ωB97M-V//ωB97X-D3(BJ) predicts that gaseous BHF (name: fluorohydridoboron) has a B 2p character of the orbital vacated on vertical ionization of 49 %, a B 2s character of the orbital vacated on vertical ionization of 25 %, a F 2p character of the orbital vacated on vertical ionization of 9 %, a H 1s character of the orbital vacated on vertical ionization of 8 %, a weight of the vertical-ionisation hole orbital outside the span of the occupied free-atom shells of 9 % and an rms radius of the hole orbital for vertical ionization of 1.3 Å.
ωB97M-V//ωB97X-D3(BJ) gives gaseous BH(CO) (name: carbonylhydridoboron) a B 2p character of the orbital vacated on vertical ionization of 44 %, an O 2p character of the orbital vacated on vertical ionization of 24 %, a C 2p character of the orbital vacated on vertical ionization of 21 %, a weight of the vertical-ionisation hole orbital outside the span of the occupied free-atom shells of 11 % and an rms radius of the hole orbital for vertical ionization of 1.5 Å.